{"formula": "AgAl", "sg": "R-3m", "case": "(11-20) surface, 10.2 Å film", "xc": "WC", "N(E) within ~0.2 eV of E_F [states/eV per atom]": 0.403}
{"formula": "Nb2TaCN2", "sg": "I4mm", "xc": "DFT (r2SCAN)", "N(E) within ~0.4 eV of E_F [states/eV per atom]": 0.380}
{"formula": "melonite (NiTe2)", "xc": "WC", "N(E) within ~0.2 eV of E_F [states/eV per atom]": 0.526, "mean carrier speed at the Fermi energy [10⁵ m/s]": 6.044}
{"formula": "CoNiB2", "sg": "Amm2", "case": "Au substituting for Co, 16.7% Au", "xc": "DFT (PBEsol)", "unit-cell edge length a [Å]": 2.991, "b-axis length [Å]": 2.967, "length of lattice vector c [Å]": 7.306, "mean dopant–neighbour distance over the 7 closest atoms [Å]": 2.300, "relative variation of the volume per atom [%]": 4.718}
{"formula": "ZrTiN2", "sg": "R-3m", "case": "(10-10) surface, 3.6 Å film", "xc": "RPBE", "N(E) within ~0.2 eV of E_F [states/eV per atom]": 0.642}
{"formula": "SrAl4", "sg": "I4/mmm", "case": "(1 0 0) surface plane, 6.7-Å-thick slab", "xc": "RPBE", "remark": "doubtful", "N(E) within ~0.2 eV of E_F [states/eV per atom]": 0.575}
{"formula": "SrSnP", "case": "(100) surface slab, thickness ≈ 9 Å, indices referred to the ordered cell, Al substituted for the outermost Sn", "xc": "DFT (r2SCAN)", "remark": "doubtful", "N(E) within ~0.2 eV of E_F [states/eV per atom]": 0.265}
{"formula": "PbSi5C6", "sg": "P3m1", "case": "point defect Al_Si (site 3 of 5), 1/15 substitution", "xc": "DFT (PBE)", "calculated max. energy gap near E_F [eV]": 0.564, "calculated highest occupied to lowest unoccupied eigenvalue gap [eV]": 0.000}